DFT results

According to DFT-r2SCAN, a neutral yttrium vacancy defect (Vac_Y) (next to 3 S and 3 Se) in S2 Se1 Y3 (P-3m1) (24-atom supercell, elemental reference states) (remark: doubtful) has a formation enthalpy of 0.68 eV.
According to DFT-HSE06, a neutral Mg-on-Co antisite in MgRuCo2C (P4/mmm) (30-atom cell) has a DOS within ~0.4 eV of EF of 0.254 states/eV per atom, a spin polarisation in the vicinity of the Fermi level of -26.37 %, a total spin moment ms of the cell of 11.99 μB and a largest single-site spin moment (m_max) of 1.693 μB.
According to LAK, neutral hydrogen in an interstitial position (H_i) in Ta3 W2 (I4/mmm) (25 atoms per supercell) has a DOS within ~0.4 eV of EF of 0.796 states/eV per atom.
At the DFT-r2SCAN level, a P1 Ru1 Sr1 Zn1(100) slab (P4/nmm) (11.8 Å thick layer) shows an average nearest-neighbor distance of 2.566 Å, a z_max − z_min of the slab's atomic positions of 10.29 Å and a shortest interatomic distance of 2.277 Å.
At the HISS+SOC level, the (100) surface of Tl2HgSnTe4 (I-42m) (4.2 Å film) shows a computed minimum vertical band gap of 1.063 eV.
At the DFT-PBEsol level, a slab model of the (001) surface of As1 Ir1 Sb1 (≈9-Å-thick layer, indices in the ordered crystal's lattice basis) shows an a of 6.318 Å, a length of lattice vector b of 6.352 Å, an average nearest-neighbor distance of 2.451 Å and an out-of-plane distance between the outermost atoms of 6.968 Å.
At the r2SCAN+D3(BJ) level, a tellurium-for-arsenic substitution (Te_As) (site 6 of 6) in Al3 As6 B2 Ga1 (P3m1) (substituted fraction x = 1/18) shows a computed widest band gap in the vicinity of the Fermi level of 0.629 eV and a computed gap between the highest occupied and lowest unoccupied levels of 0.000 eV.
According to PET-MAD-S 1.6 (machine-learned potential), Nb substituting for Ti (site 1 of 2) in BaSr2Ti3O9 (P-3m1) (1 in 6) has a ΔE_sub of 1.29 eV.
According to DFT-PBEsol, a slab model of the (001) surface of Co3 Ru2 (film thickness ~13 Å, {110}-oriented with respect to the parent cubic axes, Ir in place of the outermost Ru) has an average nearest-neighbor distance of 2.434 Å, an out-of-plane distance between the outermost atoms of 11.13 Å and a nearest-neighbour distance from a substitution site to the rest of the slab of 2.438 Å.
According to DFT-r2SCAN, an Al1 C2 Ga1 Ta4(11-20) slab (P-6m2) (6.2 Å thick layer) has a DOS within ~0.2 eV of EF of 0.518 states/eV per atom.
According to MACE-MPA-0 (machine-learned potential), a neutral lanthanum vacancy defect (Vac_La) (9-fold site) in La8 Sb5 Si1 (I-4) (28-atom supercell, elemental reference states) has a formation enthalpy of 1.65 eV.
According to DFT-HSE06, an O1 Zr3(11-20) slab (P6322) (8.4 Å thick layer) has a work function of 3.32 eV.